Computed values

crystal	symmetry	system	method	remark	result
hexagonal lanthanum(III) oxide	P-3m1	Y at the La position, charge -1, spin 1/2, about Cs symmetry, nucleus: La with 7 O at 2.37 to 2.90 Å, 3.73 Å from the atom with the most spin, mean of 2 alike	HSE06	hardly checked against measurements for such a metal; the defect's images may have set the spin's place; the orbital term is left out, and may be large; the isotropic part lacks core polarization	eigenvalue of the ¹³⁹La hyperfine interaction tensor with the smallest absolute value -3.28 MHz; middle eigenvalue of the ¹³⁹La hyperfine interaction tensor (ordered by absolute value) -13.7 MHz; largest-magnitude principal value of the ¹³⁹La hyperfine tensor -15.7 MHz
SiHI₂(ads) on CoSi₂(111) (Si-term., 3.6 CO/nm² preadsorbed)	-	lateral cell area: 1.12 nm²	rev-vdW-DF2	this method missed its lab check on clean surfaces; an adsorbed state may be short-lived	adsorption energy penalty vs. the clean surface (positive = weaker binding) 0.32 eV
wurtzite aluminium nitride	P6₃mc	Y–vacancy defect pair (Y_Al–Va_N), charge +3, atom: N with 3 Al at 1.87 to 1.88 Å and 1 Y at 2.14 Å, 2.1 Å from the defect	r2SCAN	-	ground-state Bader charge of N -2.22 e; N Bader charge variation ΔQ with respect to the perfect lattice 0.18 e
amorphous In-Zn oxide (In:Zn = 2:1)	-	O atom (bonded to 4 In; 3.84 Å from the defect) at an O vacancy holding two H (charge +2; as one H on metal and a hydroxyl; the missing O was bonded to 3 In and 1 Zn; nearest metals In at 2.1 Å, In at 2.1 Å, In at 2.6 Å, Zn at 2.9 Å and In at 3.2 Å)	LAK on r²SCAN geometries	such values missed their lab check; a learned potential made the glass; the sign means little, as η is near 1	oxygen-17 quadrupolar coupling C_Q -1.67 MHz
the transition state of the gas-phase abstraction NiCl2 + GeH3 → NiCl + GeH3Cl	-	doublet path, step 1 of 2	ωB97X-D3(BJ)	-	distance between the Ni and Cl atoms whose bond is broken in the reaction 2.09 Å; Mayer bond order of the Ni–Cl bond broken in the reaction 0.87; r(Ge–Cl) for the bond made in the reaction 2.70 Å; Ge-Cl Mayer bond order (bond formed by the reaction) 0.30
reaction Ru(chd)(CO)3* → Ru(CO)3* + chd* on Ru(10-15) precovered with 5.9 CO per nm²	-	1.69 nm² cell, chd: 1,3-cyclohexadiene	r²SCAN+rVV10//rev-vdW-DF2	the same calculation in rev-vdW-DF2 missed its lab check on clean surfaces' barriers; the barrier may be far too high, as the path may not begin at the reactant's lowest pose; DFT didn't follow the whole path	forward activation barrier from the adsorbed reactant 1.12 eV
N-substituted o-ZrO₂ (Pca2₁, polar) with N on 3.12% of anion sites and compensating vacancies on 1.56% of O sites	-	epitaxially constrained to the polar phase's +2% biaxially strained (001) plane, in its own most stable orientation, Zr₃₂O₆₁N₂ cell	PBEsol	not checked against measurements	short lattice constant of the pseudocubic cell 4.993 Å; middle pseudocubic lattice parameter 5.155 Å; largest pseudocubic lattice parameter 5.357 Å
4L GaS (AbbA BccB CaaC BccB stacking)	-	stacking listed bottom to top, anions in uppercase	rev-vdW-DF2 with spin-orbit coupling	not checked against measurements	valence band edge Ev relative to the upper vacuum level (at fractional position 0.10 along the line from Γ to K) -5.904 eV; proportion of the valence-band-edge state localised in layer 1 from the bottom 13 %; proportion of the valence-band-edge state localised in layer 2 from the bottom 36 %; proportion of the valence-band-edge state localised in layer 3 from the bottom 38 %; proportion of the valence-band-edge state localised in layer 4 from the bottom 14 %; zone-center conduction-band minimum (CBM) measured from the upper-surface vacuum level -4.173 eV